Computed values

R3m MoS2(0001) on R-3 CaPtF6(01-12) was studied in r2SCAN+rVV10 with HSE06 band edges, where its valence band offset E$_v$(MoS$_2$) − E$_v$(CaPtF$_6$) equals 3.19 eV and its conduction band offset E$_c$(MoS$_2$) − E$_c$(CaPtF$_6$) equals -0.05 eV.
InSn on amorphous HfO2 was studied in r2SCAN with HSE06 band edges (remark: a learned potential made the glass; doubtful), where its Schottky barrier to the valence band equals 3.849 eV.
KTa$_{0.5}$Nb$_{0.5}$O$_3$/CaSnO$_3$, strained to KTa$_{0.5}$Nb$_{0.5}$O$_3$ (001) was studied in a dielectric-dependent hybrid + spin-orbit coupling, where its valence band offset E$_v$(KTa$_{0.5}$Nb$_{0.5}$O$_3$) − E$_v$(CaSnO$_3$) equals 0.729 eV, its calculated E$_g$(KTa$_{0.5}$Nb$_{0.5}$O$_3$) equals 3.288 eV and its calculated E$_g$(CaSnO$_3$) equals 4.816 eV.
MgSiN$_2$(100) on top of Ge(100) was studied in r2SCAN+rVV10, where its interfacial work of separation equals 1.63 J/m2, its smallest cross-interface atomic separation equals 1.89 angstrom and its interfacial dipole energy equals -0.31 eV.
Within r2SCAN+rVV10 with HSE06 band edges, YIr$_2$(110) on a RbTmO$_2$(10$\bar{1}$4) substrate (remark: this method failed a lab check: a barrier's change between two metals on one substrate; 4f levels left out) is found to have a Schottky barrier to the conduction band of 1.84 eV and a Schottky barrier to the valence band of 3.28 eV.
Within r2SCAN+rVV10 with HSE06 band edges, NbB(111) on an InN(10$\bar{1}$0) substrate (remark: this method failed a lab check: a barrier's change between two metals on one substrate) is found to have a Schottky barrier to the conduction band of -0.52 eV and a Schottky barrier to the valence band of 1.20 eV.
Within a dielectric-dependent hybrid + spin-orbit coupling, Sr0.5Pb0.5SnO3/Ba0.5Pb0.5ZrO3 on LaInO3(001) (remark: this method failed a lab check: barrier for electrons) is found to have a conduction band offset E$_c$(Ba$_{0.5}$Pb$_{0.5}$ZrO$_3$) − E$_c$(Sr$_{0.5}$Pb$_{0.5}$SnO$_3$) of 1.264 eV.
the V$_3$B$_2$/Ge(100) metal-semiconductor junction was studied in r2SCAN with HSE06 band edges (remark: this method failed its lab check), where its Schottky barrier to the conduction band equals 0.54 eV and its Schottky barrier to the valence band equals 0.11 eV.
the Pd/CdS(000$\bar{1}$) metal-semiconductor junction was studied in DFT (r2SCAN), where its interfacial energy σ equals 0.55 J/m2.
CdZnTe$_2$(112) [zincblende (110)] covered by InGaSb$_2$(100) [zincblende (110)], lattice match 4 was studied in r2SCAN+rVV10 with HSE06 band edges (remark: not checked against measurements), where its valence band offset E$_v$(InGaSb$_2$) − E$_v$(CdZnTe$_2$) equals 0.78 eV and its conduction band offset E$_c$(InGaSb$_2$) − E$_c$(CdZnTe$_2$) equals -0.64 eV.
GaSb/In$_{0.625}$Al$_{0.25}$Ga$_{0.125}$As$_{0.625}$Sb$_{0.375}$, strained to InAs (110) was studied in HSE06 + spin-orbit coupling, where its conduction band offset E$_c$(In$_{0.625}$Al$_{0.25}$Ga$_{0.125}$As$_{0.625}$Sb$_{0.375}$) − E$_c$(GaSb) equals -0.471 eV, its valence band offset E$_v$(GaSb) − E$_v$(In$_{0.625}$Al$_{0.25}$Ga$_{0.125}$As$_{0.625}$Sb$_{0.375}$) equals 0.452 eV, its calculated E$_g$(GaSb) equals 0.619 eV and its calculated E$_g$(In$_{0.625}$Al$_{0.25}$Ga$_{0.125}$As$_{0.625}$Sb$_{0.375}$) equals 0.600 eV.
Within r2SCAN+rVV10, F-43m ZnS(110) on Ia-3 Lu2O3(110) is found to have an interfacial work of separation of 1.53 J/m2, a smallest cross-interface atomic separation of 1.94 angstrom and an interfacial dipole energy of 2.66 eV.
RuAl$_2$(001) covered by SrSi$_6$N$_8$(010) was studied in r2SCAN+rVV10 with HSE06 band edges, where its valence band offset E$_v$(SrSi$_6$N$_8$) − E$_v$(RuAl$_2$) equals -1.68 eV and its conduction band offset E$_c$(SrSi$_6$N$_8$) − E$_c$(RuAl$_2$) equals 2.17 eV.
Within r2SCAN+rVV10, the MoO$_2$(100)/Os(0001) interface is found to have an interfacial work of separation of 2.08 J/m2, a work of adhesion (capped at twice the metal surface energy) of 2.08 J/m2, a contact angle of 115 ° and a film–substrate separation of 1.96 angstrom.
ScAlN$_2$(010) [wurtzite (10-10)] on top of cubic GeTe(110) was studied in r2SCAN+rVV10, where its interfacial work of separation equals 1.50 J/m2, its smallest cross-interface atomic separation equals 1.94 angstrom and its interfacial dipole energy equals -2.20 eV.
Within r2SCAN+rVV10, P63/mmc Hf(10-11) on R3m BaTiO3(11-20) is found to have a smallest cross-interface atomic separation of 2.11 angstrom and an interfacial dipole energy of 0.50 eV.